[harmonic transition-state theory on optB88-vdW//rev-vdW-DF2] the reaction SiHCl3* → SiCl3* + H* on Ru(0001) (remark: the same calculation in rev-vdW-DF2 missed its lab check on barriers; it probably has a faster way to split; the saddle is mainly another motion than the bond's breaking): log10(k1/s⁻¹), forward step, T = 200 °C = 11.3, log10(k1/s⁻¹), forward step, T = 300 °C = 11.5, log10(k1/s⁻¹), forward step, T = 400 °C = 11.6, log10 of the site-normalized backward rate constant in s⁻¹ at unit coverages, 300 °C = -5.5, log10 of the reaction probability per gas-surface collision at 300 °C = -0.2